Calculated properties

1. c-BN, Ti_B, charge -1, spin 1, about Td symmetry, nucleus: B with 4 N at 1.56 to 1.57 Å, 3.61 Å from the atom with the most spin, mean of 6 alike: HSE06 ¹¹B nuclear quadrupole coupling eQV_zz/h -0.19 MHz, net unpaired spin inside the atomic Voronoi polyhedron 0.001 electrons
2. 4H-SiC (P63mc), (Sc_Si + B_C) complex, 4H polytype, charge -1, spin 1/2, on the hexagonal site of C and the quasi-cubic site of Si, about Cs symmetry, nucleus: B with 3 Si at 1.90 to 1.91 Å and 1 Sc at 2.15 Å, part of the defect and with the most spin: r²SCAN on HSE06 geometries ¹¹B nuclear quadrupole coupling eQV_zz/h 1.98 MHz, net unpaired spin inside the atomic Voronoi polyhedron 0.547 electrons
3. wurtzite GaN, (Cd_Ga + B_Ga) complex, charge 0, spin 1/2, about C1 symmetry, nucleus: B with 4 N at 1.61 to 1.67 Å, part of the defect, 1.61 Å from the atom with the most spin: HSE06 (remark: the sign means little, as η is near 1) ¹¹B nuclear quadrupole coupling eQV_zz/h -0.20 MHz, asymmetry of the EFG tensor 0.98